First-principles data

formula & space group & system & method & remark & result \\
\hline
a free-standing (100) film of 6 cation layers cut from monoclinic (P21/c) ZrO2 & - & with 2 HF taken up on each face per 28 Å² cell & one-shot HSE06 on r²SCAN+rVV10 orbitals and geometries & this method missed its lab check; sensitive to the arrangement of H; the k-mesh can miss a band edge & ionisation energy from the bulk band edge (mean of both faces) 8.66 eV \\
aqueous reaction HF + H16Si10 (SMILES [SiH2]1[SiH]2[SiH2][SiH]3[SiH2][SiH]1[SiH2][SiH]([SiH2]2)[SiH2]3) → H17FSi10 (SMILES F[SiH]1[SiH2][SiH]2[SiH2][SiH]([SiH3])[SiH2][SiH]([SiH2]1)[SiH2]2) & - & 1 molar in pure water, molecules treated as undissociated, explicit solvent omitted & LC-ωPBE-D3(BJ)/SMD//B3LYP-D4 & checked against only a few measurements; the continuum hydrates HF too weakly & ΔG of reaction (25 °C) -38.6 kJ mol⁻¹ \\
bare non-crystalline InGaZnO4 & - & C atom (bonded to H and 2 C; one of 5 alike) of intact adsorbed aniline, adsorbed at a surface density of 0.86 × 10¹⁴ per cm² & r²SCAN ΔSCF on r²SCAN+rVV10 geometries & not checked against measurements; one small patch, and a learned potential made the glass & core-level C 1s binding-energy shift (relative to C bonded to H and 2 C in gaseous aniline, 1.39 and 1.40 Å from its heavy neighbours) 0.96 eV; initial-state part of the C 1s shift (relative to C bonded to H and 2 C in gaseous aniline, 1.39 and 1.40 Å from its heavy neighbours) 2.00 eV; final-state (screening) part of the C 1s shift (relative to C bonded to H and 2 C in gaseous aniline, 1.39 and 1.40 Å from its heavy neighbours) -1.04 eV \\
bare W(110) surface & - & reaction MoO2Cl2 → MoO2Cl* + Cl* at a full inhibitor layer of acetylacetone (enol) (bound by Hacac → C5H7O2* + ½ H2; 2.7 per nm²), lateral cell area 1.48 nm², under 10 Pa of gas & transition-state theory on r²SCAN+rVV10 & not checked against measurements; from a constrained structure, not a true saddle; the top may be a constrained point on the way into the layer; with estimated vibrations & log10 of the net rate per site in s⁻¹ at 250 °C, for this reaction in the absence of competing ones -2.2; log10 of the net rate per site in s⁻¹ at 400 °C, for this reaction in the absence of competing ones -1.8; log10 of the net rate per site in s⁻¹ at 550 °C, for this reaction in the absence of competing ones -1.5 \\
cubic yttrium oxide & Ia-3 & ruthenium-on-yttrium substitution, at the 8a Wyckoff position with 6 O nearest neighbours, average distance 2.28 Å & DD-RSH-CAM & less sure for a partly filled d or f shell; the host's gap may be too wide & (2+/1+) defect level above the top of the valence band 2.66 eV; (2+/1+) defect level below the bottom of the conduction band 4.42 eV; (1+/0) defect level above the top of the valence band 3.75 eV; (1+/0) defect level below the bottom of the conduction band 3.33 eV; (0/1−) defect level above the top of the valence band 4.79 eV; (0/1−) defect level below the bottom of the conduction band 2.29 eV \\
non-polar orthorhombic (Pbcn) Hf0.5Zr0.5O2 with In on 12.5% of the cation sites and Nb on 12.5% of the cation sites & - & stress-free, one quasi-random Hf12Zr12In4Nb4O64 cell & r²SCAN+rVV10 & not checked against measurements & shortest pseudocubic lattice parameter 4.922 Å; median of the three pseudocubic lattice parameters 5.200 Å; long-axis lattice parameter of the pseudocubic cell 5.715 Å \\
dinickel silicide (Ni2Si) & Pnma & suspended (001)-oriented film, 0.35 nm in thickness,, 6 atomic layers thick, Ni surface and Si subsurface layers on each side, 0.64 Å apart before relaxation & RPBE on rescaled r²SCAN geometries & this method missed its lab check on elements' work functions & WF 4.36 eV \\
otherwise H-covered Ge(001)-2×1, with its top layer of Si & - & band of the Si-H stretch of SiH2 bonded to two Ge (the higher in wavenumber of 2 such; one mode per cell) at the reacting site before the step Cl* + H* → HCl(g) (with both atoms from the first of two neighbouring top atoms that aren't dimerised (SiH-Cl and SiH-H); each site atom also has an outer H), 2.6 nm² cell & PBEsol & not checked against measurements & infrared intensity per cell for polarization perpendicular to the surface 3.7 km/mol \\